R-3m Bi2Te3 (0001) deposited on Fd-3m C (111) / r2SCAN+rVV10 with HSE06 band edges / conduction-band edge of Bi2Te3 above that of C: -4.05 eV